First-principles data

Calculations on a Zn atom (neighbours O at 1.90, 1.93 and 2.11 Å; H at 1.55 Å; nearest metal Zn at 2.55 Å; 1.55 Å from the defect) at an O vacancy holding one H (charge -1; as H on metal; the missing O was bonded to 1 In and 3 Zn; nearest metals Zn at 1.5 Å, Zn at 2.0 Å, Zn at 2.1 Å, In at 2.1 Å and In at 3.5 Å) in a-InZnO (In:Zn = 1:3) with r2SCAN ΔSCF (remark: not checked against measurements; a learned potential made the glass; it may ionize in a larger cell; metals trap two of the electrons, and in HSE06 such forms are almost never as stable as charge +1; without the cell's charged background, about 0.2 eV higher per unit of positive charge) yield a zinc 2p core-level binding energy minus its mean value in the film without defects of 0.29 eV.
With RPBE//rev-vdW-DF2, we obtain for orthorhombic hafnium phosphide (Hf₂P) (Pnnm, no. 58) (remark: not checked against measurements) a free energy of formation from the elements (solid Hf + black phosphorus) at 200 °C, harmonic approximation of -0.961 eV per atom, a free energy of formation from the elements (solid Hf + black phosphorus) at 300 °C, harmonic approximation of -0.956 eV per atom and a free energy of formation from the elements (solid Hf + black phosphorus) at 400 °C, harmonic approximation of -0.951 eV per atom.
With DFT (r2SCAN), we obtain for Mo substituting for Si at the asymmetric 60° grain boundary (-9 3 4)/(-5 -1 20) in C11b MoSi2 (lowest arrangement found, 3.32 antisite atoms per nm²) (remark: not checked against measurements) a mean energy change per antisite atom on segregation from a substitutional site in bulk MoSi₂ (negative if bound) of -3.65 eV.
With r2SCAN+rVV10, we obtain for perovskite SrTiO3 with 4 Ca for Sr in 8 formula units (one quasi-random cell, (110) film at -2% biaxial strain, space group Pm) (remark: not checked against measurements; for one orientation of the dopants) a Ca effective coordination number of 8.1, a max. Ca displacement from ideal site of 0.43 Å, an average Ti–ligand bond length of 1.928 Å, a length of the shortest bond to any titanium atom of 1.829 Å, a Ti effective coordination number of 5.7 and a max. Ti displacement from ideal site of 0.17 Å.
With hybrid DFT (HSE06), we obtain for Rh on Hf's site in monoclinic HfO2 (P21/c) (in its lowest form at each charge) (remark: not checked against measurements) a (0/-) charge transition level above the VBM of 1.78 eV, a ∂(ε(0/-1) − E_VBM)/∂P of 10 meV/GPa and a shift per unit pressure of the (0/-1) trap depth measured from the conduction band edge, E_C − E_T of -10 meV/GPa.
With r2SCAN+rVV10, we obtain for the band of the bend of OH bonded to Ga (mixed with the wag of OH2 bonded to Ga; the higher in wavenumber of 2 such; 7 modes per cell) on GaN(0001) with H₂O on one quarter of the topmost Ga atoms and OH on all the others (1.0 nm² cell) (remark: not checked against measurements; the slab has an unscreened polarization field) an absolute IR intensity A per cell (E-field perpendicular to the surface) of 77 km/mol.
Calculations on a Ga atom (neighbours O at 1.86, 1.93, 1.96 and 2.06 Å; H at 1.76 and 2.15 Å; nearest metal Zn at 2.86 Å; 1.76 Å from the defect) at an O vacancy holding two H (charge 0; as two H on metals; the missing O was bonded to 2 In and 1 Ga; nearest metals In at 1.8 Å, Ga at 1.8 Å, In at 2.3 Å, Ga at 3.1 Å and Ga at 3.2 Å) in a-In–Ga–Zn–O with cation ratio In:Ga:Zn = 1:3:2 with HSE06 ΔSCF on r2SCAN geometries (remark: not checked against measurements; a learned potential made the glass) yield a gallium 2p core-level binding energy minus its mean value in the film without defects of 0.50 eV.
Calculations on the reaction MoCl5 → MoCl4* + Cl* at a full inhibitor layer of butanethiol (bound by BuSH + OH* → C4H9S* + H2O; 4.1 per nm²) on amorphous WO3 with 4.1 OH per nm² (a model of tungsten's native oxide) (1.46 nm² cell, gas at 10 Pa) with transition-state theory on r2SCAN+rVV10 (remark: not checked against measurements; from a constrained structure, not a true saddle; one patch of a glass that a learned potential made; with estimated vibrations) yield a base-10 logarithm of the Arrhenius A factor for reaction from the adsorbed precursor state in s⁻¹ at 400 °C of 12.5 and a log10 of the rate constant from the adsorbed state in s⁻¹ at 400 °C of 12.7.
With HSE06 (partly with r2SCAN force constants) + T-matrix and Boltzmann transport, we obtain for a Cd dopant on a C site (Cd_C) in zinc-blende SiC (charge +4, no free-carrier scattering) (remark: the same calculation in r2SCAN missed its lab check on dopants that give free carriers; the defect's scattering is probably a little low; from a small supercell, whose images affect the defect strongly; rough, as an atom is too loosely held to be harmonic) a defect concentration for a 10% reduction in lattice thermal conductivity at room temperature of 2.7e+18 cm⁻³ and a defect concentration for a 50% reduction in lattice thermal conductivity at room temperature of 4.4e+19 cm⁻³.
Calculations on the reaction MoO2Cl2(g) + 1/2 chd(g) → Mo(s) + 1/3 C6H6(g) + CO2(g) + 2 HCl(g) (chd: 1,3-cyclohexadiene) with CCSD(T) with measured sublimation enthalpies yield a heat of reaction at 298 K (ΔH) of 0.04 eV.
With r2SCAN+rVV10 with PBEsol's Born charges and ε∞, we obtain for rutile TiO2 with 1 Si for Ti in 8 formula units ((110) film at +2% biaxial strain, space group C2, the ideal rutile cell's axes a ≤ b, single domain at 0 K and fixed strain) (remark: this method missed its lab check; functionals disagree on how polar it is; for one orientation of the dopants; the cell is polar, so this may be a frozen ferroelectric's response; undoped rutile TiO2 comes out much too soft) a smallest principal value of the zero-frequency dielectric tensor of 99.7, an intermediate principal static dielectric constant of 121 and a largest principal static dielectric constant of 330.
Calculations on an O atom (bonded to 3 In and 1 Zn; 2.63 Å from the defect) at an O vacancy (charge +2; the missing O was bonded to 3 In; nearest metals In at 2.2 Å, In at 2.5 Å, Ga at 2.7 Å, Zn at 2.7 Å and Zn at 2.8 Å) in a-In–Ga–Zn–O with cation ratio In:Ga:Zn = 2:1:1 with HSE06 on r2SCAN geometries (remark: such values missed their lab check; a learned potential made the glass; includes a lasting rearrangement of the glass) yield a nuclear quadrupole coupling constant C_Q of ¹⁷O of -3.35 MHz.
With rev-vdW-DF2, we obtain for HCO on the mixed hafnium/nitrogen-terminated HfN (100) surface (remark: the program warned about an electronic state) a shortest C–Hf bond length between adsorbate and surface of 2.29 Å, a shortest O–Hf bond length between adsorbate and surface of 2.15 Å, a d(C–H) in the adsorbate of 1.12 Å and a d(C–O) in the adsorbate of 1.31 Å.
With transition-state theory on PBE0-D3(BJ), we obtain for the gas-phase reaction Sr(C5Me5)2 + H2O → Sr(C5Me5)(OH) + C5Me5H (remark: not checked against measurements; the saddle lies below the separated products; the reactants first form a complex; the barrier from the reactants' complex may be much higher) a log10 of the reaction frequency per molecule (s⁻¹) in 100 Pa of co-reactant at 200 °C of 3.0, a log10 of the reaction frequency per molecule (s⁻¹) in 100 Pa of co-reactant at 300 °C of 3.0 and a log10 of the reaction frequency per molecule (s⁻¹) in 100 Pa of co-reactant at 400 °C of 3.0.
Calculations on Zn and Ti co-doped wurtzite GaN (8.33% and 8.33% of cation sites, respectively) (stress-free, one quasi-random Ga40Zn4Ti4N48 cell) with hybrid DFT (HSE06) (remark: this method missed its lab check) yield a calculated band gap (counting any defect levels) of 2.90 eV.
With DD-r2SCAN, we obtain for a S dopant on an O site (S_O) in bixbyite In₂O₃ (Ia3̄, no. 206) (net spin 0 μB at charge +4 and 1 μB at charge +3, in a metastable form at charge +4) (remark: the same atoms are lower as another defect; one charge is never the lowest (negative U); one vibration describes it poorly; from an extrapolated curve; such barriers missed their lab check, and real ones can be far lower) a classical electron capture barrier at charge +4 from the configuration coordinate diagram of 0.07 eV and a nonradiative electron capture barrier in the Marcus approximation, charge state +4 before capture of 0.00 eV.
Calculations on nitrogen-doped silicon (Fd-3m) with a substitutional dopant concentration of 3.9×10²⁰ cm⁻³ (0.781 at.%) (periodic array of neutral dopants, at the undoped r2SCAN lattice, site symmetry 3m, no spin-orbit coupling) with TASK on r2SCAN geometries (remark: not checked against measurements; another form is close in energy, and other methods may prefer it; the conduction band edge is ill-defined) yield a minority-spin energy shift of the lowest split CBM component (doped minus undoped) of -0.113 eV, a share of the minority-spin CBM spectral weight carried by the lowest split level of 48 %, a doping-induced shift of the second-lowest level of the split conduction band edge (minority spin) of 0.101 eV, a minority-spin spectral weight of the second-lowest level of the split conduction band edge of 29 %, a shift on doping of the third-lowest level into which the conduction band edge splits (minority spin) of 0.234 eV and a spectral weight of the third-lowest level into which the conduction band edge splits (minority spin) of 20 %.
With DFT (r2SCAN), we obtain for an interstitial Cd atom (Cdᵢ) in diamond cubic Si (Fd3̄m, no. 227) (net spin 1 μB at charge +1 and 0 μB at charge 0, in a metastable form at charge +1) (remark: one charge is never the lowest (negative U); one vibration describes it poorly; one charge would lose its carrier to a band; such barriers missed their lab check, and real ones can be far lower) a ΔE_b for hole capture, q = 0 (classical, from potential energy curves along the configuration coordinate) of 0.34 eV.
With ωB97M-V//ωB97X-D3(BJ), we obtain for the gas-phase dissociation MoCp2(OH)⁺ → MoCp(OH)⁺ + Cp (remark: not checked against measurements) an E_diss at 0 K of 3.78 eV.
Calculations on CO on mono-Cl-terminated Ge(100)-(2×1), both dimer atoms carrying one Cl each (coverage 0.78 per nm², intact) with r2SCAN+rVV10 yield an energy cost of deforming the surface to its adsorbed geometry of 0.00 eV, an adsorbate deformation energy of 0.00 eV, an adsorbate-surface interaction energy relative to the deformed fragments of -0.10 eV, a non-local van der Waals contribution to the adsorption energy of -0.07 eV, an adsorption-induced change in zero-point energy of 0.01 eV and a highest adsorbate harmonic frequency of 2190 1/cm.
Calculations on C₂H₂N₃⁻ binding to [In(H₂O)₆]³⁺ in water (giving [In(C₂H₃N₃)(OH)(H₂O)₄]²⁺ + H₂O) (ligand, in any protonation state: 1,2,3-triazole) with r2SCAN-D4/SMD//B3LYP-D4 with no outer waters (remark: the same calculation in ωB97M-V/SMD missed its lab check; the method's mean absolute error on like measurements is 8.8 log units) yield a decadic logarithm of the complexation constant at 25 °C of 16.4.
Calculations on the aqueous equilibrium [VO(O2)(OH)(H2O)3] ⇌ [VO(O2)(OH)2]⁻ + 2 H2O + H⁺ (ligand, in any protonation state: peroxide) with r2SCAN-D4/SMD//B3LYP-D4 with no outer waters and a literature proton hydration energy (remark: the same calculation in ωB97M-V/SMD missed its lab check; the method's mean absolute error on like measurements is 4.0 log units) yield a pKa value at 25 °C of -5.7.
With HSE06 ΔSCF on r2SCAN+rVV10 geometries, we obtain for a Si atom (in C2H7NSi; bonded to H and N, and to O of the surface) of the adsorbed product of the step O-SiH(NMe2)2* + H → O-SiH(NMe2)* + HNMe2 (earlier: SiH(NMe2)3 binds at O-H and loses NMe2 as HNMe2) on α-cristobalite SiO2(101) with 4.9 single silanols per nm² (coverage 0.61 per nm²) (remark: not checked against measurements; the product may have lower forms) a core-level Si 2p3/2 binding-energy shift (relative to Si bonded to H and 3 N in gaseous SiH(NMe2)3) of 1.57 eV.
With DFT (LDA), we obtain for TiO₂ (anatase, 8 f.u.) with N on 1 of the O sites and 1 H in interstitial positions (lowest arrangement found, stress-free, space group Cm, the ideal anatase cell's axes a ≤ b) (remark: the same calculation in r2SCAN+rVV10 missed its lab check) a soft-mode frequency along the a axis of 210 1/cm, a frequency of the b-polarised soft phonon of 247 1/cm, a soft-mode frequency ω_s in the c direction of 342 1/cm, a soft-mode fraction of the ionic dielectric tensor component ε_ion,aa of 0.12, a soft-mode share of the b-axis lattice permittivity of 0.44 and a ratio of the soft-mode dielectric strength to the ionic permittivity along c of 0.68.